Computed values

Formula & System & Theory & Remark & 1D anharmonic fundamental frequency along this mode [1/cm] & Anharmonic v = 0 → 2 transition wavenumber [1/cm] & Anharmonic fundamental frequency with H replaced by D [1/cm] & ν(H)/ν(D) (anharmonic) & Relative anharmonic shift from the harmonic wavenumber [%] \\
\hline
c-BN & S on the N site complexed with H in an interstitial position, charge 0, C3v symmetry, local vibrational mode: the highest of 2, mainly a stretch of B-H & r2SCAN & the neighbours' giving way would lower it by roughly 1% & 2871 & 5688 & 2092 & 1.372 & -1.8 \\